W₂CuCoP₄ [P-3m1]; HSE06 hybrid DFT; calculated bandgap energy: 0.0 eV
ordered CsK₁.₅Na₀.₅H₂F [C2]; DSH; calculated bandgap energy: 6.2 eV